Calculated properties

monoclinic HfO2 (P2_1/c), zirconium substitutional on hafnium paired with an oxygen monovacancy, charge +1, spin 1/2, on the O site with 3 Hf at a mean 2.08 Å, about C1 symmetry, nucleus: Hf with 6 O at 2.03 to 2.16 Å, 4.1 Å from the atom with the most spin
functional: HSE
site spin magnetisation (Voronoi-cell integration): 0.169 electrons
l = 0 projected spin population in the atom's PAW sphere: 0.003 electrons
net p-electron spin within the atom's projector augmented-wave sphere: 0.005 electrons
d-orbital spin population in the atom's PAW sphere: 0.052 electrons

Al(EtCp) adsorbed on Al-terminated Ni2Al3(10-11)
functional: rev-vdW-DF2
ΔZPVE on adsorption: 0.01 eV
sum of net atomic Bader charges over the adsorbate: -0.06 e
change in work function due to adsorption of one adsorbate per 1.21 nm²: -0.12 eV
highest unscaled harmonic adsorbate frequency ω_max: 3151 1/cm

corundum (Al2O3), osmium substitutional on aluminum, in its lowest form at each charge
functional: DD-r²SCAN
remark: not checked against measurements
relaxation volume ΔV_rel of the 0 charge state: 7.7 Å³

Ga substituting for one Si atom in the top layer of Si/Ti-terminated TiSi(210), axes b < c < a
functional: BEEF-vdW on rescaled rev-vdW-DF2 geometries
remark: the same calculation in rev-vdW-DF2 missed its lab check on pure metals
E_form(Ga_Si) with respect to GaH3(g) − 3/2 H2(g) and solid Si: -0.82 eV
impurity segregation energy, E(this site) − E(same site type 5.0 Å deep): -0.17 eV

oxidative attack of HO2⁻ on the Si–Si bond of the SiH2(SiH3)–SiH3 cluster model of Si in water, 2 further explicit waters, etchant at 1 mol/L, multistep oxidation
functional: DLPNO-CCSD(T)/CBS//B3LYP-D4 plus ωB97M-V/SMD solvation
remark: this method missed its lab check; the vibrations don't confirm a saddle
Gibbs energy of activation Δ‡G for TS1 measured from the isolated reactants (formation of the Si-O bond, 25 °C): 36.6 kJ/mol

bare RuAl(110), ordered monolayer of the sulfonic acid C8H18O3S (R-SO3H → RSO3* + ½ H2, R = octyl)
functional: optB88-vdW on rev-vdW-DF2 geometries
remark: this kind of calculation missed its lab check; r2SCAN+rVV10's magnetism here may be an artefact
preferred areal density based on per-molecule energy (3.19 versus 3.99): 3.99 molecules/nm²

HfO2:Sr,Ta (6.25 and 12.5 cat%, respectively) in the monoclinic P21/c phase, stress-free, one quasi-random Hf26Ta4Sr2O64 cell
functional: r²SCAN
mean static dielectric constant at fixed strain: 19.3
smallest principal value of εr^S (static): 15.4
intermediate principal clamped static permittivity ε^S: 20.6
largest principal static εr at constant strain: 22.0

gas-phase silylation reaction Ti(CH3CH(CH3)O)4 + Si2H6 → Ti(CH3CH(CH3)O)3(SiH3) + SiH3OCH(CH3)2
functional: ωB97M-V//ωB97X-D3(BJ)
κ_Eck at 100 °C for the highest-lying TS: 1
κ_Eck at 200 °C for the highest-lying TS: 1
κ_Eck at 300 °C for the highest-lying TS: 1
κ_Eck at 400 °C for the highest-lying TS: 1

the aqueous cleavage of the Si-N bond of Si(OH)3-N(CH3)SiH3 (a cluster model of SiCN) by HF with H3O⁺, 3 further explicit waters, etchant at 1 mol/L, its parts already together, associative path
functional: LC-ωPBE-D3(BJ)/SMD//B3LYP-D4
remark: this method missed its lab check
relative Gibbs energy of the pre-reactive complex (25 °C, separated reactants as zero): 4.9 kJ/mol
first transition-state free energy with respect to infinitely separated reactants (silicon–fluorine bond formation and hydrogen transfer, 25 °C): 16.7 kJ/mol
free energy ΔG of the reaction intermediate referenced to infinitely separated reactants (adduct, 25 °C): -30.8 kJ/mol
G(TS2) − G(separated reactants) for the Si–N bond-breaking step at 25 °C: 1.4 kJ/mol
ΔGPC relative to isolated reactants (T = 25 °C): -74.8 kJ/mol

In-doped diamond (Fd-3m) with [In] = 2.8×10²¹ cm⁻³ (1.56 at.% on C sites), periodic array of neutral dopants, at the undoped r2SCAN lattice, no spin-orbit coupling
functional: TASK on r²SCAN geometries
remark: not checked against measurements; its carriers are neither clearly free nor bound; the valence band edge is ill-defined
calculated mean position of the lowest impurity band in the minority spin channel within the gap above E_VBM: 0.34 eV
calculated bottom of the lowest minority-spin impurity band in the gap, above the valence band edge: 0.04 eV
calculated upper edge of the lowest minority-spin in-gap impurity band above the VBM: 1.23 eV
occupancy of the lowest minority-spin impurity band in the band gap: 97 %
In weight of the lowest minority-spin impurity band in the band gap: 27 %
percentage of the lowest-energy minority-spin dopant-induced gap band residing on atoms next to indium: 37 %

aqueous Ge-O scission with H3PO4 as the etching species (Ge(OH)3-OGe(OH)3 cluster for GeO2), 6 further explicit waters, etchant at 1 mol/L, associative path
functional: ωB97M-V/SMD//B3LYP-D4
remark: this method missed its lab check
relative Gibbs energy of the pre-reactive complex (25 °C, separated reactants as zero): 14.6 kJ/mol
Gibbs energy of activation Δ‡G for TS1 measured from the isolated reactants (formation of the Ge-O bond, 25 °C): 40.5 kJ/mol
free-energy difference at 25 °C (first intermediate, an adduct, minus separated reactants): 31.2 kJ/mol
free energy of intermediate 2 (an adduct) with respect to the isolated reactants at 25 °C: 26.9 kJ/mol
ΔGPC relative to isolated reactants (T = 25 °C): 5.6 kJ/mol

4H-SiC, gallium substitutional on silicon paired with a silicon antisite on the carbon site, in its lowest form at each charge
functional: HSE
remark: not checked against measurements
minimum principal component of the elastic dipole tensor for q = 0 (positive = expansive): 18.5 eV
intermediate eigenvalue of the elastic dipole tensor in charge state 0 (positive for lattice expansion): 29.4 eV
P1 in the 0 charge state (elastic dipole principal values ordered P1 ≥ P2 ≥ P3, positive for dilatation of the crystal): 30.5 eV

TaIr (Pmma), (100) top surface, current along [010], single crystal with fully diffuse surfaces
functional: PBEsol + a Boltzmann size-effect model
remark: not checked against measurements; its bulk resistivity comes from a calculation that missed its lab check; the lattice has imaginary phonons at 295 K in one or more functionals
thin-film resistivity at 295 K and 5 nm thickness: 28.0 μΩ-cm
thin-film resistivity at 295 K and 10 nm thickness: 26.5 μΩ-cm
thin-film resistivity at 295 K and 20 nm thickness: 25.7 μΩ-cm

(Zn, Zr) co-doped layered hexagonal GaN with 8.33% Zn and 8.33% Zr on the cation sites, layers held flat, clamped to the wurtzite phase's (0001) plane at -2% biaxial strain, one quasi-random Ga40Zn4Zr4N48 cell
functional: HSE06 on r²SCAN+rVV10 geometries
remark: not checked against measurements
valence-band edge referenced to that of the wurtzite film, with anion-site alignment: 0.07 eV
conduction band offset (this phase's CBM minus the wurtzite film's, aligned on the anions): -0.04 eV

near-interface Ga dangling bond backed by three N, SiO2 on the polar faces of Al0.25Ga0.75N, 0.6 Å into the Al0.25Ga0.75N from interface 1, the metal face, (0001), of Al0.25Ga0.75N against SiO2, total charge 0, reaction: among the atoms of Ga-H + NH3, a step that breaks Ga-H, Ga-O and N-H and forms Al-N, Al-H, Ga-O and H-H
functional: r²SCAN
remark: one path at one site in one model; a more direct path may be much lower; the H2 is bound to the site; not checked against measurements
ΔE‡ (forward): 1.92 eV
activation energy of the reverse reaction: 0.77 eV

(111)-oriented silicon with its outermost atoms capped 1:1 by CH3, surface C atom (bonded to 3 H, and to F of the adsorbate; 2.5 Å above the adsorbate-free surface's top heavy atom) beside reacted ClF3 (split into ClF (with no bond to the surface), CH3F (with CH3 from the slab, with no bond to the surface) and F (on Si)), coverage 0.87 per nm²
functional: HSE06 ΔSCF on r²SCAN+rVV10 geometries
remark: other products may be lower
BE(C 1s) relative to E_vac of the surface prior to adsorption (single-line experimental calibration): 291.96 eV